[r²SCAN] tetragonal CdLi4Pb2Pt [P-4m2]: formation energy = -0.41 eV per atom
[r²SCAN] monoclinic AuNbPd2 [Pm]: formation energy = -0.34 eV per atom
[r²SCAN] triclinic Ag3Au8Pd [P-1]: formation energy = -0.08 eV per atom
[r²SCAN] monoclinic Ag5LuRa2S6 [C2/m]: formation energy = -1.18 eV per atom
[r²SCAN] tetragonal In2MgSrZn [I-4m2]: formation energy = -0.35 eV per atom
[r²SCAN] orthorhombic AlPdTb [Pnma]: formation energy = -0.93 eV per atom
[r²SCAN] Li2PdPb [F-43m]: formation energy = -0.47 eV per atom
[r²SCAN] tetragonal In2Pd5Sn [I4/mmm]: formation energy = -0.50 eV per atom
[r²SCAN+rVV10] triclinic C16H18N4O2 [P-1]: formation energy = -0.16 eV per atom
[r²SCAN] cubic FeK4Np3O12 [Im-3m]: formation energy = -2.66 eV per atom
[r²SCAN] KNO3-III: formation energy = -1.06 eV per atom [expt.: KNO3 (Pnma): formation enthalpy -492.5 kJ/mol (298 K)]
[r²SCAN] tetragonal BaGaRuZn2 [P4/mmm]: formation energy = -0.34 eV per atom